A substitutional Au impurity at the Zr site (Au_Zr) in ordered Hf0.5Zr0.5O2 (No. 2) (chemically ordered alloy) was studied in r²SCAN, where its Bader charge of the Au atom (defect charge +1) equals 1.70 e, its Bader charge of the Au atom (defect charge -1) equals 1.23 e, its Bader charge of the Au atom (defect charge -2) equals 0.92 e and its Bader charge of the Au atom (defect charge -3) equals 0.49 e.
Within r²SCAN, interstitial Au (Au_i) in cubic diamond (C) (remark: the guest may have taken a host atom's site; this charge state isn't settled) is found to have a Bader charge of the Au atom (defect charge +1) of 0.61 e and a Bader charge of the Au atom (defect charge -1) of 0.53 e.
Within r²SCAN, a substitutional Au impurity at the Ge site (Au_Ge) in zinc-blende Ge0.5Si0.5 (remark: this charge state isn't settled) is found to have a Bader charge of the Au atom (defect charge +1) of -1.15 e.